Computed values

K$_{2}$HgAcF$_{8}$ (P$\bar{1}$, no. 2) by r2SCAN → electron effective mass at 10° from the c axis 15 m_e, effective electron mass at 10° to the a* axis 24 m_e